Calculated properties

CrAs(010) surface (Pnma, no. 62), t_film = 7.2 Å / r2SCAN / work function 5.03 eV
Ti3Ta3Ru4Cu2 (P-3m1), (10-10) surface, 11.4 Å film / PBE / work function 3.92 eV
L12 Fe3Ge(111) surface, t_film = 10.5 Å / LDA / work function 4.98 eV
HfTiGe2(010) surface (Amm2, no. 38), t_film = 7.7 Å / PBE / work function 3.86 eV
TiW4(100) surface (C2/m, no. 12), t_film = 12.9 Å / PBE / work function 4.44 eV
cooperite (PtS), (101) surface plane, t_film = 6.0 Å / WC / work function 5.68 eV
Ti3CoPd2Ge3(110) surface (Amm2, no. 38), t_film = 3.5 Å / PBE / work function 4.17 eV
rock-salt LaTe (Fm-3m), (110) surface, 13.6 Å film / LDA / work function 3.11 eV
Ga2TeSe, antimony dopant on a tellurium site in a sheet, biaxial strain ε∥ = +0.5%, Sb doping level 11.1% / WC (remark: doubtful) / work function 5.59 eV
BaSrCuO3(010) surface (Imm2, no. 44), t_film = 6.0 Å / LDA / work function 3.43 eV
beta′-AuZn(110) surface, t_film = 11.2 Å / PBE / work function 4.84 eV
Mn2ZnS3(001) surface (Immm, no. 71), t_film = 16.0 Å / PBEsol (remark: not the ground state) / work function 4.24 eV